HSEsol gives AsBi11In20Se48 (space group F222, orthorhombic) an enthalpy of formation of -0.44 eV per atom.